| Crystal | Case | Functional | Remark | Result |
|---|---|---|---|---|
| clean (100) surface of TiN | reaction Ru(cymene)(chd) → Ru(chd)* + cymene* (Ru(cymene)(chd) = (1,3-cyclohexadiene)(p-cymene)ruthenium) at a full inhibitor layer of aniline (bound by aniline → C6H6N* + ½ H2; 4.5 per nm²), 1.78 nm² cell | optB88-vdW//r²SCAN+rVV10 | not checked against measurements; a surface atom is drawn up, over an unknown barrier; from a constrained structure, not a true saddle; its electronic state is in doubt | ΔE_TS (vs. separated reactants) 5.11 eV; reaction barrier from the adsorbed state 5.94 eV; transition-state destabilization by the inhibitor (positive if raised), inhibited minus uninhibited surface at their respective best sites 5.49 eV |
| bare WC(0001), ending in W | reaction MoO2Cl2 → MoO2Cl* + Cl* at a full inhibitor layer of (dimethylamino)trimethylsilane (bound by SiMe3(NMe2) → SiC4H12N* + CH3*; 1.1 per nm²), 0.88 nm² cell | rev-vdW-DF2//r²SCAN+rVV10 | not checked against measurements | reaction energy with the products still adsorbed, referenced to the separated reactants -4.27 eV |
| Cu(111) (clean surface) | reaction RuO4 → RuO3* + O* at a full inhibitor layer of butyl(dimethylamino)dimethylsilane (bound by SiMe2(nBu)(NMe2) → SiC8H20N* + ½ H2; 1.3 per nm²), less one molecule per cell,, 1.48 nm² cell, gas at 10 Pa | transition-state theory on optB88-vdW//r²SCAN+rVV10 | not checked against measurements; with estimated vibrations | Arrhenius E_a of the reaction from the adsorbed state at 250 °C 0.82 eV; log10 k_fwd (k_fwd in s⁻¹, adsorbed reactant) at 250 °C 5.3; log10 of the reverse rate constant in s⁻¹ at 250 °C 9.0; log₁₀ of the forward reaction rate per surface site (s⁻¹) at 250 °C, back reaction ignored 4.2 |
| amorphous SiO2 with 4.1 OH per nm² | bis(N,N'-diisopropylacetamidinato)manganese adsorbed on a full inhibitor layer of (dimethylamino)trimethylsilane (bound by SiMe3(NMe2) + H* → SiC3H9* + C2H7N; 2.8 per nm²), 1.45 nm² cell | transition-state theory on rev-vdW-DF2//r²SCAN+rVV10 | not checked against measurements; one patch of a glass that a learned potential made; the slab has a lower form; with estimated vibrations | decadic logarithm of the molecular desorption rate constant in s⁻¹ at 150 °C 12.3 |
| W(110) (clean surface) | trichloro(cyclopentadienyl)hafnium adsorbed on a full inhibitor layer of (dimethylamino)trimethylsilane (bound by SiMe3(NMe2) → SiC5H14N* + ½ H2; 2.0 per nm²), 1.48 nm² cell | optB88-vdW//r²SCAN+rVV10 | not checked against measurements | E_ads of the molecule (negative = bound) -0.69 eV |
| amorphous HfO2 surface with an OH density of 6.7 nm⁻² | reaction HfCl4 → HfCl3* + Cl* at a full inhibitor layer of methanethiol (bound by MeSH + OH* → CH3S* + H2O; 3.3 per nm²), 1.19 nm² cell | ωB97M-V//r²SCAN+rVV10 | not checked against measurements; one patch of a glass that a learned potential made | reaction energy with the products still adsorbed, referenced to the separated reactants -1.73 eV |
| bare Ru(0001) | reaction Ta(NtBu)(NMe2)3 → Ta(NtBu)(NMe2)2* + NMe2* (Ta(NtBu)(NMe2)3 = (tert-butylimido)tris(dimethylamido)tantalum) at a full inhibitor layer of butanethiol (bound by BuSH → C4H9S* + ½ H2; 5.7 per nm²), 1.57 nm² cell, gas at 10 Pa | transition-state theory on optB88-vdW//r²SCAN+rVV10 | not checked against measurements; a surface atom is drawn up, over an unknown barrier; from a constrained structure, not a true saddle; the final products' energy is unknown; with estimated vibrations | log₁₀ of the net reaction rate per surface site (s⁻¹) at 150 °C, side reactions ignored -80.2; log₁₀ of the net reaction rate per surface site (s⁻¹) at 250 °C, side reactions ignored -66.1; log₁₀ of the net reaction rate per surface site (s⁻¹) at 350 °C, side reactions ignored -56.6 |
| Mo(110) with a (2×1) array of threefold-coordinated O adatoms at a coverage of 0.5 ML | reaction Hf(NMe2)4 → C8H23HfN4* + H* (by C-H scission, on the surface's metal atoms; Hf(NMe2)4 = tetrakis(dimethylamido)hafnium) at a full inhibitor layer of butanethiol (bound by BuSH → C4H9S* + ½ H2; 5.0 per nm²), less one molecule per cell,, 1.82 nm² cell | optB88-vdW//r²SCAN+rVV10 | not checked against measurements; a product has no bond to the surface, and might desorb; the inhibitors move aside, over an unknown barrier; the reference layer relaxed to a lower form | reaction energy with the products still adsorbed, referenced to the separated reactants 0.21 eV |
| amorphous Si3N4 with 4.3 NH2 and 4.3 NH per nm² | reaction N-H* + HfCp(NMe2)3 → N-Hf(C5H5)(NMe2)2* + HNMe2 (HfCp(NMe2)3 = (cyclopentadienyl)tris(dimethylamido)hafnium) at a full inhibitor layer of octylphosphonic acid (bound by OctPO3H2 + NH2* → PC8H18O3* + NH3; 4.3 per nm²), 1.16 nm² cell, gas at 10 Pa | transition-state theory on optB88-vdW//r²SCAN+rVV10 | not checked against measurements; from a constrained structure, not a true saddle; its edge-sharing tetrahedra may be unusually reactive; one patch of a glass that a learned potential made; other bonds change too; the slab has a lower form; with estimated vibrations | log10 k_fwd (k_fwd in s⁻¹, adsorbed reactant) at 250 °C -131.5 |
| Co(0001) (clean surface) | reaction C2H5O* → C2H4O + H* at a full inhibitor layer of ethanol (bound by EtOH → C2H5O* + ½ H2; 5.4 per nm²), 1.47 nm² cell | transition-state theory on r²SCAN+rVV10 | this method missed its lab check on layers' densities and losses; the loss may only thin the layer | log₁₀ of the net reaction rate per surface site (s⁻¹) at 150 °C, side reactions ignored 3.2; log₁₀ of the net reaction rate per surface site (s⁻¹) at 250 °C, side reactions ignored 5.1; log₁₀ of the net reaction rate per surface site (s⁻¹) at 350 °C, side reactions ignored 6.4; log₁₀ of the net reaction rate per surface site (s⁻¹) at 450 °C, side reactions ignored 7.4 |